According to DFT (PBEsol), tetragonal actinium oxychloride(100) surface in P4/nmm (8.4 Å film) has an electron affinity χ of 1.43 eV. At the DFT (LDA) level, the (001) surface of CaSnF6 in Fm-3m (12.7 Å film) shows an electron affinity χ of 4.64 eV. According to DFT (r2SCAN), the (110) surface of ScSeS in C2/m (14.5 Å film) has an electron affinity χ of 3.59 eV. According to HSE12s, a thin film exposing the (100) face of K2CdSiTe4 (about 13 Å thick (on the ordered crystal's own axes), with Se for the outermost Te) has an electron affinity χ of 3.49 eV. According to HSE12, monoclinic strontium yttrium fluoride SrY2F8(001) surface in C2 (10.3 Å film) has an electron affinity χ of 0.99 eV. According to DFT (PBEsol), the (010) surface of Cs2LiSb in Cmcm (13.1 Å film) has an electron affinity χ of 2.53 eV. According to r2SCAN+D4, the (11-20) surface of CsCaInBr6 in P312 (3.6 Å film) has an electron affinity χ of 3.41 eV. According to HSEsol, the (010) surface of Al4PAsSb2 in Cm (6.2 Å film) has an electron affinity χ of 4.94 eV. According to r2SCAN+rVV10, trigonal K2Mg2Si2O7(10-10) surface in P-31m (4.4 Å film) has an electron affinity χ of 0.91 eV. According to DFT (PBEsol), a thin film exposing the (010) face of magnesium cadmium mercury sulfide MgCdHgS3 (about 8 Å thick ({100} on the underlying tetragonal axes)) has an electron affinity χ of 4.37 eV. According to DFT (LDA), monoclinic Na2ZnPH(100) surface in P21/m (12.0 Å film) has an electron affinity χ of 0.76 eV. According to r2SCAN+D3(BJ)-ATM, a neutral selenium vacancy (VSe) (site 2 of 3) in a sheet of WMoSSe3 (36-atom cell) (remark: doubtful) has an electron affinity χ of 4.56 eV. At the DFT (PBEsol) level, orthorhombic sodium platinum sulfide Na2PtS2(010) surface in Immm (6.6 Å film) shows an electron affinity χ of 3.21 eV. According to hybrid DFT (HSE06), the (110) surface of cubic Rb3Bi in Fm-3m (9.5 Å film) has an electron affinity χ of 2.59 eV. At the HSE12 level, the (110) surface of K2YO6I in Fm-3m (11.6 Å film) shows an electron affinity χ of 2.89 eV. At the DFT (r2SCAN) level, the (001) surface of Tl2RuCl2Br4 in C2/m (11.6 Å film) shows an electron affinity χ of 5.72 eV. At the TPSS level, chromium substituting for tungsten (CrW) in a sheet of tungsten molybdenum sulfide WMo2S6 (1 in 4) shows an electron affinity χ of 4.59 eV. According to mBEEF, the (010) surface of Hg3Se2Te in Cc (6.7 Å film) has an electron affinity χ of 4.59 eV. According to rVV10, a sheet of SnAs in R3m (2 layers) has an electron affinity χ of 4.68 eV. At the vdW-DF-C09 level, Cl substituting for S (next to 1 Cr and 2 In) in a sheet of InCrS3 (1 in 12) (remark: doubtful) shows an electron affinity χ of 4.82 eV. At the hybrid DFT (HSE06) level, delafossite ScCuO2(11-20) surface in R-3m (8.0 Å film) shows an electron affinity χ of 1.43 eV. According to hybrid DFT (HSE06), trigonal sodium silver thallium selenide NaAg2TlSe2(11-20) surface in P-3m1 (6.7 Å film) has an electron affinity χ of 3.70 eV. According to hybrid DFT (HSE06), orthorhombic calcium copper oxide CaCu2O3(100) surface in Pmmn (4.1 Å film) (remark: doubtful: this k-mesh is coarse for a metal) has an electron affinity χ of 4.16 eV. According to SCAN+rVV10, orthorhombic SrAu2SiSe4(100) surface in I222 (6.6 Å film) has an electron affinity χ of 3.20 eV.